Computed values

r²SCAN run on Au2BaMgZn2 in #164 finished: density of states N(E) averaged over approximately EF ± 0.2 eV = 0.501 states/eV per atom